SnMg<sub>2</sub>GeN<sub>4</sub> (Pmn2<sub>1</sub>), neutral V<sub>N</sub> center, Wyckoff position 4b (0.23, 0.82, 0.11), in the N-rich limit by r2SCAN meta-GGA -> unrelaxed formation energy 2.86 eV, change of net moment 1 μB
Ag2HgSnTe2S2 (C2), Sn vacancy by r2SCAN+rVV10 with HSE06 band edges (remark: further charges may be stable) -> transition level above valence band (+2/-2) 0.55 eV, transition level below conduction band (+2/-2) 0.10 eV
dithorium oxide phosphate (Th<sub>2</sub>O(PO<sub>4</sub>)<sub>2</sub>) (Cmce), N<sub>O</sub> center, on the 16g position, fractional coordinates 0.17, 0.18, 0.42 by HSE06 hybrid DFT -> transition level above valence band (+3/+2) 0.41 eV, transition level below conduction band (+3/+2) 6.54 eV, transition level above valence band (0/-1) 2.45 eV, transition level below conduction band (0/-1) 4.50 eV
MgCN2 (P63/mmc), interstitial N by r2SCAN with HSE06 band edges -> transition level above valence band (+1/0) 0.58 eV, transition level below conduction band (+1/0) 4.38 eV, transition level above valence band (0/-1) 2.46 eV, transition level below conduction band (0/-1) 2.51 eV, transition level above valence band (-1/-2) 4.03 eV, transition level below conduction band (-1/-2) 0.94 eV
LaI2Br (Cmcm) by r2SCAN+rVV10 -> calculated least direct gap 2.76 eV, calculated band gap with spin-orbit coupling 2.41 eV
CrB-type CaSi (Cmcm), (110) surface, ending in Ca over Si by r2SCAN meta-GGA -> work function 2.2 eV
CuYOSe (P4/nmm), (001) surface, terminated by half a layer of Cu, with Se beneath, from the bulk band edges by HSE06 hybrid DFT -> ionization energy 5.7 eV
thulium orthoferrite (TmFeO<sub>3</sub>) (Pnma), (001) surface, terminated by 2 O, with O beneath by r2SCAN+U (remark: 4f levels left out) -> tensile surface stress averaged over directions 2.5 N/m
Tb3CuSiSe7 (P63), Cu on Si's site, in the growth that favours it most by r2SCAN with HSE06 band edges (remark: further charges may be stable) -> formation energy with Fermi level in mid gap 0.78 eV
NbS<sub>1.5</sub>Se<sub>1.5</sub> (P2<sub>1</sub>/m), random solid solution by r2SCAN+rVV10 -> volume 20 Å³/atom
AgMg2InSe4 (Cm), (001) surface, ending in Se over In, from the bulk band edges by r2SCAN+rVV10 -> ionization energy 4.8 eV
monoclinic HfO2 (P21/c), La on Hf's site next to Y on Hf's site by HSE06 hybrid DFT (remark: the host may rearrange around La_Hf–Y_Hf(0)) -> net spin moment (charge 0) 0 μB